[r2SCAN meta-GGA] InTi6Sb in Pm-3, No. 200: electrons per atom (filled shells, Sb 5s) = 1.5, band centre from the Fermi level (filled shells, Sb 5s) = -10.68 eV, electrons per atom (filled shells, Sb 5p) = 3.8, band centre from the Fermi level (filled shells, Sb 5p) = -4.07 eV
[HSE06 hybrid DFT] VCaLiO4 in Cmcm, No. 63: calculated band gap = 5.24 eV
[r2SCAN meta-GGA] Pt5Rh6V in Cmmm, No. 65: mean interband ε2 from 800 to 2500 nm = 93
[r2SCAN meta-GGA] eta-Hf3N2 in R-3m, No. 166: states at the Fermi level per eV per atom of its element (Hf 5d) = 0.34, states at the Fermi level per eV per atom of its element (N 2p) = 0.067